According to HSE06 hybrid DFT, Ag4SnSe5 (space group No. 87) has a theoretical band gap of 0.00 eV.
According to DFT (PBEsol), SrCaNb2O6(100) surface (space group No. 121) (d_slab = 8.4 Å) has an electron work function of 2.77 eV.
At the mBEEF level, ordered AlSb0.5P0.5 (space group No. 122) (remark: doubtful: it includes the strain energy of another functional's geometry) shows a formation energy from the elements of -0.39 eV/atom.
At the EV93 level, Sc5Co4Pd(110) surface (space group No. 123) (d_slab = 6.5 Å) shows an electron work function of 3.44 eV.
According to HSE06 hybrid DFT, WIrRh(010) surface (space group No. 11) (d_slab = 4.3 Å) has an electron work function of 5.09 eV.
According to r2SCAN meta-GGA, the (111) surface of VRh3 (space group Pm-3m) (8.7 Å film) has a mean distance to the closest neighbouring atom of 2.497 Å, a height difference between the highest and lowest nuclei in the film of 6.476 Å and a minimum atomic pair distance r_min of 2.482 Å.
At the HSE12s level, TaMn2Cr3 (space group No. 38) shows a DOS near E_F (about ±0.4 eV) of 0.564 states/eV per atom.
According to r2SCAN meta-GGA, ZrNi6Ge6 (space group P-31m) has a lattice parameter a of 5.076 Å and a unit cell dimension c of 7.737 Å.
At the SG4 level, Zr5C4N(010) surface (space group No. 71) (d_slab = 9.3 Å) shows an electron work function of 3.40 eV.
According to r2SCAN+D3(BJ)+SOC, a neutral Au vacancy in Ca4PdAu2Ag (space group R-3m) (32-atom cell, from the pure elements) (remark: doubtful: it includes the strain energy of another functional's geometry) has an E_form of 1.74 eV.
According to MACE-MPA-0 (machine-learned potential), neutral antisite In on the Nb sublattice in Ti2NbIn (space group No. 123) (vs. pure elements, 32 atoms/cell) has an E_form of 0.32 eV.
At the r2SCAN meta-GGA level, Ca2SnTe3 (space group P-3m1) shows a theoretical lowest direct bandgap of 1.611 eV.
According to r2SCAN meta-GGA, lead metastannate(100) surface (space group No. 12) (d_slab = 12.5 Å) has a surface energy per unit area of 0.39 J/m².
At the HISS+SOC level, wurtzite-derived Mg2SbN3(110) surface (d_slab = 15.4 Å) shows an ionization potential (IP) of 6.60 eV.
According to PET-MAD-S 1.6 (machine-learned potential), MgYSc2Zn4(10-10) surface (space group No. 166) (d_slab = 4.1 Å) has a surface energy per unit area of 1.31 J/m².
At the PBEsol+DMFT level, MnAuGa2 (space group Pmma) shows a long-time d-shell moment in the paramagnet (maximum over sites) of 2.397 Bohr magnetons and a maximum instantaneous local moment of a d shell of 2.891 Bohr magnetons.